W2As2Se in R-3m | MGGAC | calculated band gap 0.00 eV
Cd4S2SeTe in P3m1, -1% uniaxial strain along [0001] | PBE0 | calculated band gap 1.39 eV
MnRh5Ga6 in Immm | hybrid DFT (HSE06) | calculated band gap 0.00 eV
CoPtGeSi3 in R3m | hybrid DFT (HSE06) | calculated band gap 0.00 eV
lead pyrotantalate in Fd-3m, on the lattice of Ca2Ta2O7 | DD-RSH-CAM | calculated band gap 2.43 eV
CaNbVO6 in P-1, P-1 order with 67% unlike pairs | DFT (LDA) | calculated band gap 2.69 eV
tin(II) telluride in P2_1/m | hybrid DFT (HSE06) | calculated band gap 0.51 eV [experiment: SnTe (NaCl type, Fm-3m): band gap 0.18 eV (300 K)]
Mn5Co6Si in Immm | PBEsol+DMFT | calculated band gap 0.00 eV
Nb2GeO6 in C2/c, on the lattice of Nb2SnO6 | GW (G₀W₀@HSE06) | calculated band gap 3.49 eV
Sr3C in Cmme | N12 | calculated band gap 0.00 eV
Ge7S5Se2 in C2/m | hybrid DFT (HSE06) | calculated band gap 0.00 eV
In5AlN3Sb3 in Amm2 | HSE03 | calculated band gap 0.00 eV
CaNi2Sb2 in I4/mmm | r2SCAN-L | calculated band gap 0.00 eV
lanthanum tantalate in Cmc2_1, -3% uniaxial strain along [100] | vdW-DF3-opt2 | calculated band gap 3.73 eV
YTi2Ir2 in I4/mmm | HSE12 | calculated band gap 0.00 eV
MgHg4Zn3Se8 in P3m1, on the lattice of MgHg4Zn3S8 | GW (G₀W₀@r2SCAN) | calculated band gap 1.08 eV
SiGe5N8 in Pm, +3.6% shear strain between [001] and [010] | TASK | calculated band gap 3.95 eV
LaNiSnGe2 in I4mm | DFT-PBEsol | calculated band gap 0.00 eV
Pt3Ag7 in C2/m, +1.5% biaxial strain in the (001) plane | DFT-PBEsol | calculated band gap 0.00 eV
Ba2HfS4 in Pbam | DD-RSH-CAM | calculated band gap 2.74 eV
MgHgSe2 in Cc | PBEsol+D3(BJ) | calculated band gap 0.75 eV
Rb2TiClBr5 in I4mm, on the lattice of Rb2ZrClBr5 | r2SCAN0 | calculated band gap 3.77 eV
Pd4CuIn5 in P3m1, -1% biaxial strain in the (0001) plane | mBEEF | calculated band gap 0.00 eV
CuNbO3 in R-3 | hybrid DFT (HSE06) | calculated band gap 2.29 eV [experiment: CuNbO3 (monoclinic, C2/m): band gap 2.0 eV]
Bi3SbSeTe5 in Pm | HSE06+D3 | calculated band gap 0.58 eV
C18Br6 in Fdd2, at 4.5 GPa | r2SCAN+D3(BJ)-ATM | calculated band gap 1.24 eV
V3Re2Al in P4/mmm | DFT (r2SCAN) | calculated band gap 0.00 eV
LaInSe3 in R3m | HSE06+D3(BJ) | calculated band gap 1.30 eV
A15 triniobium tin in Pm-3n, +1.6% uniaxial strain along [001] | HISS | calculated band gap 0.00 eV [experiment: unstrained Nb3Sn (A15, Pm-3n): band gap 0 eV (a metal, no gap)]
SnGeO4 in I4_1/amd | DD-r2SCANH | calculated band gap 4.00 eV
Ga5PAs3Sb in Imm2 | DFT (r2SCAN) | calculated band gap 0.73 eV
Be2Si2P3As in Pm, P1 order with 50% unlike pairs | r2SCAN+rVV10 | calculated band gap 0.24 eV